Calculated properties

amorphous InGaZnO4 of low density (5.24 g/cm³), In atom (bonded to 5 O; 3.54 Å from the defect) at interstitial H (charge -1; as H on metal; nearest metals Ga at 1.6 Å, In at 2.7 Å, Ga at 2.7 Å, Ga at 2.9 Å and Zn at 2.9 Å) by r2SCAN (remark: such values missed their lab check, which had only other elements; a learned potential made the glass; usually not the lowest form at this charge; the sign means little, as η is near 1) → C_Q(¹¹⁵In) -87 MHz, EFG asymmetry parameter η 0.92